| Compound | Space group | measured | Method | Remark | Energy of formation [eV/atom] |
|---|---|---|---|---|---|
| CoPtNi2 | No. 166 | - | DFT-LDA | doubtful: it includes the strain energy of another functional's geometry | 0.05 |
| Ga2S2Te | No. 139 | - | PET-MAD-S 1.6 (machine-learned potential) | - | -0.08 |
| NbMoAl10 | No. 148 | - | PET-OMat-S (machine-learned potential) | - | -0.23 |
| CdBe4S3Se2 | No. 160 | - | r²SCAN+rVV10 | - | -1.00 |
| Mo3SnS4Se4 | Pmm2 | - | vdW-DF-cx | - | -0.59 |
| NiGa4Al | No. 140 | - | DFT (PBE) | - | -0.21 |
| Pb2Zn2TeSe3 | No. 42 | - | DFT (PBE) | - | -0.42 |
| AgGaSeTe | No. 160 | - | PET-OMat-S (machine-learned potential) | doubtful: it includes the strain energy of another functional's geometry | -0.04 |
| BiTaS2Se2 | No. 156 | - | PBE+D3(BJ) | - | -0.43 |
| Sn2Ge2SeTe3 | No. 6 | - | DFT-LDA | doubtful: it includes the strain energy of another functional's geometry | -0.15 |
| YScGaN3 | No. 44 | - | PET-OMat-S (machine-learned potential) | - | -1.16 |
| Ag2NiSn | No. 6 | - | DFT (PBE) | doubtful: it includes the strain energy of another functional's geometry | 0.07 |
| FePb2TaS6 | No. 225 | - | r2SCAN meta-GGA | doubtful: it includes the strain energy of another functional's geometry | -0.52 |
| VHfS4 | No. 10 | - | PBE+D3(BJ) | - | -1.26 |
| Ta3NbO10 | Pm | - | DFT-LDA | - | -3.09 |
| Al4PAs3 | No. 25 | - | LAK | - | -0.62 |
| SnSi3C2Ge2 | No. 8 | - | DFT (PBE) | - | 0.30 |
| Cd3ZnSn2O8 | No. 6 | - | DFT (PBE) | doubtful: it includes the strain energy of another functional's geometry | -1.24 |
| HfTeSe | No. 156 | - | r²SCAN+rVV10 | doubtful: it includes the strain energy of another functional's geometry | -1.25 |
| high-temperature tetragonal NbPO5 | - | - | BLYP | doubtful: it includes the strain energy of another functional's geometry | -2.51 |
| Al3PAsSb | No. 156 | - | PET-MAD-S 1.6 (machine-learned potential) | - | -0.48 |
| LiY2Zn8In | No. 47 | - | DFT (PBE) | - | -0.27 |
| cubic perovskite ScRh3B | - | - | r2SCAN meta-GGA | - | -0.81 |
| HfSnSi2O8 | No. 119 | - | SevenNet-l3i5 (machine-learned potential) | - | -2.62 |
| InAlN2 | R-3m | - | DFT (PBEsol) | - | -0.64 |
| GaAlNSb | P3m1 | - | r²SCAN+SOC | doubtful: it includes the strain energy of another functional's geometry | -0.12 |
| Al2NP | No. 8 | - | DFT (PBE) | doubtful: it includes the strain energy of another functional's geometry | -0.73 |
| TaMoSe3Te | No. 156 | - | DFT (PBE) | doubtful: it includes the strain energy of another functional's geometry | -0.57 |
| Ga6P2AsSb3 | No. 156 | - | DFT (PBEsol) | - | -0.18 |
| CrFe2Co | No. 139 | - | MACE-MPA-0 (machine-learned potential) | - | 0.06 |
| AlCu | No. 2 | AlCu (C2/m): formation enthalpy -9.8 kcal/mol (298 K) | r2SCAN meta-GGA | doubtful: it includes the strain energy of another functional's geometry | -0.23 |
| Ga3InAlN5 | No. 8 | - | PET-OMAD-S+D3(BJ) (machine-learned potential) | - | -0.43 |